monoclinic P2H [C2/m], window: 120 400 by perturbation theory for the Raman spectrum (r²SCAN, on optB88-vdW's modes) -> Raman scattering efficiency of the strongest peak in the 120–400 cm⁻¹ range 2580.5 10⁻⁹ per cm and steradian, Raman efficiency summed over all non-longitudinal modes between 120 and 400 cm⁻¹ 4859.9 10⁻⁹ per cm and steradian, area of the dominant Raman band in the 120–400 cm⁻¹ window normalised to the whole-spectrum area 15 %
triclinic MoLuO4 [P-1], window: 120 400 by r2SCAN -> Raman scattering efficiency of the strongest peak in the 120–400 cm⁻¹ range 452.1 10⁻⁹ per cm and steradian, Raman efficiency summed over all non-longitudinal modes between 120 and 400 cm⁻¹ 2341.4 10⁻⁹ per cm and steradian, area of the dominant Raman band in the 120–400 cm⁻¹ window normalised to the whole-spectrum area 10 %, frequency of the highest optical mode at q = 0 neglecting LO–TO splitting 834 cm-1